First-principles data

r2SCAN+rVV10 predicts that the etch step (*O)2SiF2 + HF(g) → (*O)SiF3 + *OH (HF breaking the Si-O back bond, with a neighbouring group of the surface as the proton's relay; once the site has reacted with 1 HF) on amorphous SiO$_2$ surface bearing 1.4 free OH groups per square nanometer (Si center, neighbors before reaction F (1.58 Å), F (1.58 Å), O (1.59 Å) and O (1.60 Å), scission of the 1.60 Å bond, 1.45 nm² cell) (remark: not checked against measurements; one patch of a glass that a learned potential made; one site of one small amorphous model; the surface is metastable, as it has a lower form) has a ΔE$_{ads}$ prior to reaction (< 0 when bound) of -0.46 eV.
r2SCAN+rVV10 predicts that the reaction SiH4(g) + H* → SiH3* + H2(g) (exchange with a surface group; the molecule's Si atom gives one of its own H atoms to the leaving group, and takes the surface's) at a surface Si atom on H-covered Si(111) (1.15 nm² cell) (remark: not checked against measurements) has an adsorption energy of the reactant before it reacts (negative values mean binding) of -0.12 eV, a reaction energy after desorption of the gaseous product, relative to the separated reactants of -0.18 eV, a ΔE$_{rxn}$ from the separated reactants to the adsorbed products, prior to desorption of -0.20 eV and a product desorption energy of 0.02 eV.
ωB97M-V//r2SCAN+rVV10 predicts that the etch step *Hf + *OH + HCl(g) → *Hf-Cl + H2O(g) (HCl turning OH into H2O; once the site has reacted with 1 HCl) on bare amorphous HfO2 (1.19 nm² cell) (remark: not checked against measurements; one patch of a glass that a learned potential made) has a ΔE$_{ads}$ before reaction (negative if bound) of -0.49 eV, a ΔE$_r$ from isolated reactants to desorbed products of 0.17 eV, a ΔE$_{rxn}$ (separated reactants → adsorbed products, before desorption) of -0.09 eV and an E$_{des}$ of the gaseous product of 0.26 eV.
r2SCAN+rVV10 gives the etch step (*N)SnF3 + HCl(g) → *NH + SnClF3(g) (HCl breaking the last Sn-N back bond; once the site has reacted with 2 HF; Sn in place of the reacting Si atom; the site also has a dative bond to *NH; the site also has a dative bond to *NH2) on β-Si3N4(0001) with 6.0 NH2 and 6.0 NH per nm² (1.50 nm² cell) (remark: not checked against measurements) a ΔE$_{ads}$ prior to reaction (< 0 when bound) of -0.58 eV, a relative energy of the separated products (separated reactants = 0) of 0.87 eV, a ΔE (separated reactants → adsorbed products) of -1.24 eV and a desorption energy of the gas-phase product of 2.11 eV.
rev-vdW-DF2//r2SCAN+rVV10 predicts that the etch step (*Ge)(*GeH)2GeH + H2O(g) → (*Ge)(*GeH)2Ge(OH) + H2(g) (H2O replacing H) on hydrogen-terminated germanium (110) with one Ge-H bond per top-layer atom (1.36 nm² surface cell) (remark: not checked against measurements) has a ΔE$_{ads}$ prior to reaction (< 0 when bound) of -0.13 eV, a relative energy of the separated products (separated reactants = 0) of -0.09 eV, a ΔE (separated reactants → adsorbed products) of -0.15 eV and a desorption energy of the gas-phase product of 0.06 eV.
r2SCAN+rVV10 predicts that the etch step Cl2(g) → Cl (held as an anion, near the surface but with no covalent bond to it) + Cl (on the site's own Ge and its neighbour Si), with the surface's Ge-Si (the named bond) parted (the first reaction of Cl2 near the Ge-Si dimer bond of (*Si)2(*SiCl)GeCl) on Cl-terminated Si$_{0.5}$Ge$_{0.5}$(100)-(2×1) surface with one Cl per dimer atom (one Si at the site coordinated before the step to Cl at 2.04 Å and Ge at 2.38, 2.39 and 2.46 Å, 1.22 nm² simulation cell) (remark: not checked against measurements; one random arrangement of the alloy) has a ΔE$_{ads}$ before reaction (negative if bound) of -0.20 eV and an energy of reaction, separated reactants to product of -0.28 eV.
HSE06-D3(BJ)//r2SCAN+rVV10 with a ωB97M-V cluster correction gives the reaction SiHCl3(g) → SiHCl2* + Cl* (dissociative adsorption) at the two atoms of one dimer (bare Si and bare Si) on otherwise H-covered Si0.25Ge0.75(001)-2×1 (2.51 nm² cell) (remark: not checked against measurements; one random arrangement of the alloy) an adsorption energy of the reactant before it reacts (negative values mean binding) of -0.53 eV and a product energy referenced to the separated reactants of -2.51 eV.
r2SCAN+rVV10 gives the reaction O-H* + SiH2I2 → O-SiH2I* + HI (first ligand exchange) on hydroxyl-covered α-Al$_2$O$_3$(0001) surface bearing 15.3 bridging OH groups nm⁻² (1.37 nm² surface cell) (remark: not checked against measurements) an adsorption energy of the reactant before it reacts (negative values mean binding) of -0.75 eV, a reaction energy after desorption of the gaseous product, relative to the separated reactants of -0.33 eV and a reaction energy at the most stable site found, from separated reactants to separated products of -0.55 eV.